Calculated properties

Cu2AlBS4 (I-4)
functional: r2SCAN
volume: 16.1 Å³/atom